Crystal  Functional  Shortest gold-gold distance [Å]
Σ19 (331)[1-10] symmetric tilt grain boundary in fcc Au  r²SCAN  2.75